First-principles data

Calculations on Al diffusing by the vacancy mechanism in tetragonal Ti2CN in I41/amd, tetragonal (atomically ordered alloy, impurity substituting for titanium and paired with a vacant titanium site) with PBEsol on r²SCAN geometries (remark: the same calculation in r2SCAN missed its lab check) yield an activation energy for diffusion with a frozen-in vacancy concentration of 4.35 eV.
With r²SCAN, we obtain for Cu diffusing by the vacancy mechanism in cubic ruthenium monoaluminide (RuAl) in Pm-3m, cubic (replacing ruthenium, with a ruthenium-site vacancy as its partner) (remark: this method missed its lab check; an upper bound) an activation energy for diffusion with a frozen-in vacancy concentration of 2.15 eV.
With PBEsol on r²SCAN geometries, we obtain for Ge diffusing by the vacancy mechanism in tetragonal dititanium nitride (Ti2N) in P42/mnm, tetragonal (replacing titanium, with a titanium-site vacancy as its partner) (remark: the same calculation in r2SCAN missed its lab check) an activation energy for diffusion with a frozen-in vacancy concentration of 1.51 eV.
With r²SCAN, we obtain for Pt diffusing by the vacancy mechanism in tetragonal tungsten silicide (WSi2) in I4/mmm, tetragonal (replacing silicon, with a silicon-site vacancy as its partner) (remark: this method missed its lab check; may not be converged with the cell's size) an activation energy for diffusion with a frozen-in vacancy concentration of 0.75 eV.